Computed values

r2SCAN predicts that the Al2B2N3As(010) surface [Cm] (5.3 Å thick film) has an E_vac − E_CBM of 3.68 eV.
vdW-DF-cx gives a sheet of Bi2Sb2S3Te3 [P2/m] (1 layer) (remark: doubtful: the gap is so narrow that the bands may be crossed or inverted) a theoretical direct band gap of 0.425 eV.
PBEsol predicts that ZrIrP [Pnma] has a bulk modulus B of 239 GPa.
r²SCAN+D3(BJ) gives the Sn3Si6C(010) surface [Imm2] (3.9 Å thick film) an IP of 4.87 eV.
SevenNet-0 (machine-learned potential) gives neutral V_Ga (next to 4 As) in ordered In0.25Ga0.75P0.25As0.75 [Pmm2] (32-atom cell, μ_i = μ_i(pure element)) an energy of formation of 1.98 eV.
PBEsol predicts that Ta6MoW4Co [Imm2] has a bulk modulus B of 255 GPa.
PET-OMat-S (machine-learned potential) predicts that Lu substituting for Ti in TiCr2 [Fd-3m] (1 in 8) has a ΔE_sub of 1.46 eV.
optB88-vdW gives Ti2PdSiGe [Pmc2_1] (remark: doubtful: it includes the strain energy of another functional's geometry) a mixing energy relative to Ti2PdSi2 and Ti2PdGe2 in the P4/mbm structure of 3.349 meV atom⁻¹.